Calculated properties

Calculations on 4H-SiC (space group P6₃mc) with 1.56% of the Si atoms replaced by Ge (7.6×10²⁰ cm⁻³) (uncharged dopants in a regular array, each on a hexagonal site next to 4 carbon atoms, r2SCAN lattice as before doping, 3m symmetry at the dopant, SOC ignored) with TASK on r2SCAN geometries (remark: not checked against measurements; another form is close in energy, and other methods may prefer it) yield a ratio of doped to pristine conduction band velocity where EF would lie with one electron per dopant, corrected for the array's zone folding of 1, an unfolded conduction band (CB) weight at the Fermi level for an electron density equal to the dopant density of 99 %, a Ge-derived fraction of the conduction band (CB) at the nominal Fermi level for one electron per impurity of 1.2 % and a projected weight of the undoped conduction band on the atom to be replaced, at the level one electron per dopant would reach of 1.1 %.
With LAK on r2SCAN geometries, we obtain for 4H-SiC (space group P6₃mc) with 1.56% of the Si atoms replaced by Al (7.6×10²⁰ cm⁻³) (uncharged dopants in a regular array, each on a hexagonal site next to 4 carbon atoms, r2SCAN lattice as before doping, 3m symmetry at the dopant, SOC ignored) (remark: not checked against measurements; another form is close in energy, and other methods may prefer it) a band velocity at EF normalised to the undoped value after correction for band folding by the dopant array of 0.93, a retained spectral weight (unfolded band, Fermi surface) of 83 %, a site-projected band weight on Al (Fermi surface) of 2.2 % and a projection of the pristine host band onto the atom the dopant replaces, at the Fermi surface of 0.4 %.
With LAK on r2SCAN geometries, we obtain for InAs (F-43m) with Bi replacing 1.56% of the As atoms (2.8×10²⁰ cm⁻³) (neutral dopants in a periodic supercell, lattice constants fixed at the undoped r2SCAN+rVV10 values, without SOC) (remark: not checked against measurements) a ratio of doped to pristine conduction band velocity where EF would lie with one electron per dopant, corrected for the array's zone folding of 1, an unfolded conduction band (CB) weight at the Fermi level for an electron density equal to the dopant density of 99 %, a Bi-derived fraction of the conduction band (CB) at the nominal Fermi level for one electron per impurity of 0.5 % and a projected weight of the undoped conduction band on the atom to be replaced, at the level one electron per dopant would reach of 0.6 %.
Calculations on 2H-WS₂ (P63/mmc) substitutionally doped with chlorine to 7.7×10²⁰ cm⁻³ (2.08% of the sulfur sites) (layered bulk, neutral dopants in a periodic supercell, undoped r2SCAN+rVV10 lattice parameters, without SOC) with r2SCAN on r2SCAN+rVV10 geometries (remark: not checked against measurements; the band is ill-defined at some k-points) yield a band velocity at EF normalised to the undoped value after correction for band folding by the dopant array of 0.98, a retained spectral weight (unfolded band, Fermi surface) of 85 %, a site-projected band weight on Cl (Fermi surface) of 1.4 % and a projection of the pristine host band onto the atom the dopant replaces, at the Fermi surface of 0.5 %.